crystal; system; theory; remark; harmonic wavenumber ν̃ of the deuterated analogue (D instead of H) [1/cm]
β-Si₃N₄(0001) with NH₂ and NH coverages of 6.0 and 6.0 nm⁻²; band of the rock of NH2 bonded to Si (one mode per cell) at the reacting site after the step N-H* + SiMe3Cl → N-SiMe2Cl* + CH4, cell area 1.5 nm²; r2SCAN+rVV10; "such values missed their lab check in r2SCAN+rVV10; the product may have lower forms"; 731